First-principles data

one oxygen atom incorporated on the silicon sublattice in the outermost plane of the silicon-terminated (111) face of NiSi2, O relaxes off the site; rev-vdW-DF2 (remark: this method missed its lab check on pure metals); E_f(O_Si) referenced to H2O(g) − H2(g) and solid Si: 1.09 eV; energy change on moving the impurity to this site from an equivalent site 4.6 Å below the surface: -0.44 eV
Ti in place of one Al atom in the top plane of the Al/Ru-terminated RuAl(110) surface; BEEF-vdW on rescaled rev-vdW-DF2 geometries (remark: the same calculation in rev-vdW-DF2 missed its lab check on pure metals); E_sub (Ti replacing Al, solid Ti and Al as references): -0.27 eV; energy change on moving the impurity to this site from an equivalent site 4.2 Å below the surface: 0.28 eV
one Br-for-Si substitution 5.1 Å deep in PtSi(011) with Si termination, axes b < a < c; RPBE on rescaled rev-vdW-DF2 geometries (remark: the same calculation in rev-vdW-DF2 missed its lab check on pure metals); formation energy of substitutional Br on the Si site relative to HBr(g) − 1/2 H2(g) and Si(s): 3.65 eV
Sn substituting for one Si atom at a depth of 3.8 Å in Co/Si-terminated CoSi2(110); rev-vdW-DF2 (remark: this method missed its lab check on pure metals); substitution energy referenced to solid α-Sn and solid Si: 1.63 eV
B substituting for one Ni atom at a depth of 0.2 Å in Al/Ni-terminated NiAl(110); RPBE on rescaled rev-vdW-DF2 geometries (remark: the same calculation in rev-vdW-DF2 missed its lab check on pure metals); substitutional formation energy E_f (μ_B from gaseous BH3 minus 3/2 H2, μ_Ni from ferromagnetic solid Ni): 1.42 eV; energy change on moving the impurity to this site from an equivalent site 4.2 Å below the surface: -0.54 eV
one Mo-for-Al substitution 1.1 Å deep in Al3Ti(110) with Al termination; r2SCAN+rVV10 on rescaled rev-vdW-DF2 geometries (remark: the same calculation in rev-vdW-DF2 missed its lab check on pure metals); E_sub (Mo replacing Al, solid Mo and Al as references): 0.61 eV; energy change on moving the impurity to this site from an equivalent site 4.0 Å below the surface: -0.23 eV
I in place of one Rh atom 4.0 Å below the Rh(110) surface; BEEF-vdW on rescaled rev-vdW-DF2 geometries (remark: the same calculation in rev-vdW-DF2 missed its lab check on pure metals); formation energy of substitutional I on the Rh site relative to HI(g) − 1/2 H2(g) and Rh(s): 2.12 eV; energy change on moving the impurity to this site from an equivalent site 5.2 Å below the surface: -0.09 eV
Mg substituting for one Sc atom at a depth of 2.6 Å in Al/Sc-terminated Al3Sc(111); r2SCAN+rVV10 on rescaled rev-vdW-DF2 geometries (remark: the same calculation in rev-vdW-DF2 missed its lab check on pure metals); E_sub (Mg replacing Sc, solid Mg and Sc as references): 1.88 eV; energy change on moving the impurity to this site from an equivalent site 4.9 Å below the surface: -0.38 eV
Ru in place of one Si atom 0.6 Å below the Si-terminated hexagonal MoSi2(10-11) surface; BEEF-vdW on rescaled rev-vdW-DF2 geometries (remark: the same calculation in rev-vdW-DF2 missed its lab check on pure metals); E_sub (Ru replacing Si, solid Ru and Si as references): 1.25 eV; energy change on moving the impurity to this site from an equivalent site 4.5 Å below the surface: -0.86 eV
substitutional W at the Mo site 2.4 Å below the Si-terminated Mo3Si(110) surface; rev-vdW-DF2 (remark: this method missed its lab check on pure metals); E_sub (W replacing Mo, solid W and Mo as references): 0.30 eV; energy change on moving the impurity to this site from an equivalent site 4.1 Å below the surface: -0.05 eV
one Al atom filling a single Si vacancy in the uppermost plane of the Ni/Si-terminated NiSi (010) facet, axes b < a < c; rev-vdW-DF2 (remark: this method missed its lab check on pure metals); E_sub (Al replacing Si, solid Al and Si as references): -0.24 eV; energy change on moving the impurity to this site from an equivalent site 5.0 Å below the surface: -0.19 eV
Si-terminated C54 TiSi2(111) slab with Ir substituted at one Si site 0.6 Å below the surface, axes a < b < c, Ir relaxes off the site; r2SCAN+rVV10 on rescaled rev-vdW-DF2 geometries (remark: the same calculation in rev-vdW-DF2 missed its lab check on pure metals; the clean surface is partly reconstructed; metastable, as a structure with a displaced host atom lies lower); E_sub (Ir replacing Si, solid Ir and Si as references): 0.31 eV; energy change on moving the impurity to this site from an equivalent site 4.4 Å below the surface: -0.19 eV
one carbon atom replacing aluminum in the uppermost plane of the aluminum-terminated (001) face of theta-CuAl2, C relaxes off the site; RPBE on rescaled rev-vdW-DF2 geometries (remark: the same calculation in rev-vdW-DF2 missed its lab check on pure metals); substitutional defect formation energy (μ_C from gaseous CH4 minus 2 H2, μ_Al from bulk solid Al): 3.20 eV; energy change on moving the impurity to this site from an equivalent site 4.7 Å below the surface: -0.71 eV
one nickel atom incorporated on the silicon sublattice in the outermost plane of the silicon-terminated (10-12) face of TaSi2, Ni relaxes off the site; RPBE on rescaled rev-vdW-DF2 geometries (remark: the same calculation in rev-vdW-DF2 missed its lab check on pure metals); substitution energy relative to bulk Si and ferromagnetic bulk Ni: 1.18 eV; energy change on moving the impurity to this site from an equivalent site 4.2 Å below the surface: 0.22 eV
Ga substituting for one Mo atom 4.0 Å beneath the stepped Mo(321) surface; RPBE on rescaled rev-vdW-DF2 geometries (remark: the same calculation in rev-vdW-DF2 missed its lab check on pure metals); reaction energy of Ga-for-Mo substitution by GaH3 gas, with 3/2 H2(g) and solid Mo as by-products: -1.16 eV
Mo_W in the outermost atomic layer of W(110); rev-vdW-DF2 (remark: this method missed its lab check on pure metals); E_sub (Mo replacing W, solid Mo and W as references): -0.18 eV; energy change on moving the impurity to this site from an equivalent site 4.4 Å below the surface: -0.15 eV
Al/Co-terminated CoAl(110) with one outermost Al atom replaced by Mo; BEEF-vdW on rescaled rev-vdW-DF2 geometries (remark: the same calculation in rev-vdW-DF2 missed its lab check on pure metals); E_sub (Mo replacing Al, solid Mo and Al as references): 1.56 eV; energy change on moving the impurity to this site from an equivalent site 4.1 Å below the surface: -0.23 eV
substitutional Ta impurity at a lattice site 4.2 Å beneath the (0001) surface of Ru; BEEF-vdW on rescaled rev-vdW-DF2 geometries (remark: the same calculation in rev-vdW-DF2 missed its lab check on pure metals); E_sub (Ta replacing Ru, solid Ta and Ru as references): -0.68 eV
one platinum atom incorporated on the silicon sublattice in the outermost plane of the silicon-terminated (011) face of IrSi, axes b < a < c; RPBE on rescaled rev-vdW-DF2 geometries (remark: the same calculation in rev-vdW-DF2 missed its lab check on pure metals); E_sub (Pt replacing Si, solid Pt and Si as references): 1.84 eV
substitutional S impurity at a lattice site 2.2 Å beneath the (111) surface of Ir; BEEF-vdW on rescaled rev-vdW-DF2 geometries (remark: the same calculation in rev-vdW-DF2 missed its lab check on pure metals); E_f(S_Ir) referenced to H2S(g) − H2(g) and solid Ir: 1.91 eV; energy change on moving the impurity to this site from an equivalent site 4.4 Å below the surface: -0.57 eV
Cu_Ni in the outermost plane of δ-Ni2Si(100) (Ni termination), axes b < a < c; RPBE on rescaled rev-vdW-DF2 geometries (remark: the same calculation in rev-vdW-DF2 missed its lab check on pure metals; the clean slab may be magnetic); substitution energy ΔE_sub (Cu source: solid Cu, Ni sink: bulk ferromagnetic Ni): 0.15 eV
Bi atom occupying an Ta site in amorphous Ta2N, mean over sites; RPBE on r2SCAN geometries (remark: not checked against measurements; a learned potential made the glass); site-substitution energy against elemental bulk Bi and Ta: 3.19 eV
substitutional P impurity at a lattice site 3.6 Å beneath the (100) surface of Cu; RPBE on rescaled rev-vdW-DF2 geometries (remark: the same calculation in rev-vdW-DF2 missed its lab check on pure metals); reaction energy of P-for-Cu substitution by PH3 gas, with 3/2 H2(g) and solid Cu as by-products: 0.32 eV; energy change on moving the impurity to this site from an equivalent site 5.4 Å below the surface: 0.04 eV
substitutional Mg at a top-layer Si site of the Si-terminated tetragonal WSi2(112) surface; BEEF-vdW on rescaled rev-vdW-DF2 geometries (remark: the same calculation in rev-vdW-DF2 missed its lab check on pure metals); E_sub (Mg replacing Si, solid Mg and Si as references): -0.38 eV; energy change on moving the impurity to this site from an equivalent site 4.4 Å below the surface: -1.91 eV